| Crystal | System | Functional | Length of the new Cu-Si bond in the product [Å] |
|---|---|---|---|
| Si(100)-(2×1), with one H on each dimer atom | reaction Si-H* + Cu(hfac)(vtms) → Si-Cu(vtms)* + Hhfac (ligand exchange on a hydrogen-ended surface; vtms = vinyltrimethylsilane), 1.18 nm² cell | r2SCAN+rVV10 | 2.24 |